Simulation summary

According to r2SCAN molecular dynamics, one impact of a neutral 50 eV Ar atom on OH/NH-terminated β-Si₃N₄(0001) (6.0 and 6.0 nm⁻², respectively) (normal incidence, trajectory passing 1.51 Å from a H atom 1.1 Å above the top and 0.44 Å from a H atom 0.5 Å above the top, slab at 0 K, depth measured down from the host's highest atom, negative above it) (remark: one trajectory, not a mean) has a projectile nearest-neighbour distance after 0.8 fs of 2.98 Å, a projectile nearest-neighbour distance after 5 fs of 2.44 Å, a projectile nearest-neighbour distance after 9.2 fs of 1.94 Å, a projectile nearest-neighbour distance after 13.4 fs of 1.47 Å, a projectile nearest-neighbour distance after 18.4 fs of 1.56 Å and a projectile nearest-neighbour distance after 24.9 fs of 1.78 Å.